Computed values

According to r2SCAN+rVV10, a (1 0 0)-oriented BaLaCuSe₃ surface [Pnma] (remark: perhaps lowered by a distortion) has a surface energy of 0.73 J/m². At the r²SCAN level, a (1 0 1)-oriented TiNbIr₂ surface [P4/mmm] shows a work function of 4.30 eV. At the r²SCAN level, Gd₃BiMo₆O₂₄ [P1] shows a bulk modulus of 69 GPa. According to r2SCAN+rVV10, Hg3CdS4 [I-42m] has a magnetic moment of 0.00 μB per atom.